DFT (r2SCAN) gives MgAl2Si2 [P-3m1] an interband ε2 (0.5 eV) of 1.1, an interband ε2 (0.75 eV) of 0.41, an interband ε2 (1 eV) of 0.34, an interband ε2 (1.25 eV) of 0.60, an interband ε2 (1.5 eV) of 1.8 and an interband ε2 (2 eV) of 8.2.
DFT (r2SCAN) predicts that BaAu2Zn2In [P-3m1] has an interband ε2 (3 eV) of 8.1 and an interband ε2 (5 eV) of 4.1.